Computed values

## sinoite (Si2N2O), B_Si-H_i pair
HSE06 results
remark: shallow levels aren't counted
maximum stable charge: 1 e

## (001)-oriented Nb3AlC surface in No. 63, Nb-terminated, with C beneath
r2SCAN results
work function φ: 3.9 eV

## (10-11)-oriented Cu3VTeS3 surface in No. 160, terminated by half a plane of Cu, with 2 S beneath, from the bulk band edges
r2SCAN results
ionisation energy: 4.5 eV

## alpha-quartz SiO2 in P3221, P on Si's site next to a vacancy of O
r2SCAN results
remark: the host may rearrange around P_Si–v_O(+2)
pairing energy ((P_Si–V_O)•• formed from P_Si• + V_O•, isolated defects minus complex): 0.18 eV

## BiCrO4F in C2/m, (20-1) surface, ending in O over Bi
r2SCAN results
outward relaxation of surface O atoms relative to the slab center: -0.01 Å

## YGaS3 in Ama2, Ga on S's site, site 4b at 0.25 0.07 0.71
HSE06 results
remark: further charges may be stable
(+/3+) defect level above the top of the valence band: 1.38 eV
(+/3+) defect level below the bottom of the conduction band: 1.47 eV
(-/+) defect level above the top of the valence band: 2.17 eV
(-/+) defect level below the bottom of the conduction band: 0.68 eV
(2-/-) defect level above the top of the valence band: 2.72 eV
(2-/-) defect level below the bottom of the conduction band: 0.12 eV

## rhombohedral Al4C3 in R-3m, Al on C's site, site 3a at 0 0 0, in the growth that favours it most
r²SCAN with HSE06 band edges results
remark: further charges may be stable
formation energy with the Fermi level at midgap: 4.14 eV

## Fe11O12 in No. 2
r²SCAN+U results
minimum iron–oxygen bond distance d_min: 1.96 Å

## (101)-oriented CuInTe2 surface in No. 122, Cu-terminated, with Te beneath, from the bulk band edges
HSE06 results
ionisation energy: 5.2 eV

## Ca2MgWO6 in P21/c, (001) surface, ending in half a plane of Ca2O2 over 2 O
r2SCAN results
surface energy: 1.5 J/m^2

## (11-1)-oriented Ba8Ni6N7 surface in No. 15, terminated by Ni (out of BaNi), with half a plane of Ba, Ba (out of BaNi) and N beneath, from the bulk band edges
r2SCAN results
ionisation energy: 2.3 eV

## BaZn2(AsO4)2 in No. 14, V_O, reduced coordinates (0.44, 0.64, 0.62), position 4e
r²SCAN with HSE06 band edges results
remark: further charges may be stable
(0/2+) defect level above the top of the valence band: 2.00 eV
(0/2+) defect level below the bottom of the conduction band: 3.20 eV

## Sr3O(CO4) in No. 140, Cl_O, 16l site at (0.12, 0.62, 0.33)
r²SCAN with HSE06 band edges results
(0/+) defect level above the top of the valence band: 4.42 eV
(0/+) defect level below the bottom of the conduction band: 2.17 eV
(-/0) defect level above the top of the valence band: 4.55 eV
(-/0) defect level below the bottom of the conduction band: 2.03 eV

## GaN, B_Ga-Fe_Ga pair
HSE06 results
pairing energy (Fermi energy at the valence band edge, isolated defects minus complex): 0.22 eV
pairing energy (Fermi energy at mid-gap, isolated defects minus complex): 0.03 eV
pairing energy (Fermi energy at the conduction band edge, isolated defects minus complex): 0.19 eV
pairing energy (neutral pair from neutral constituents, isolated defects minus complex): 0.03 eV

## calcite-type InBO3 in R-3c, Mg on In's site
DD-RSH-CAM results
remark: further charges may be stable
(-/0) defect level above the top of the valence band: 2.00 eV
(-/0) defect level below the bottom of the conduction band: 4.40 eV

## (011)-oriented V2O3 surface in No. 45, VO2-terminated, with V2O2 beneath, from the bulk band edges
r²SCAN+U results
ionisation energy: 4.3 eV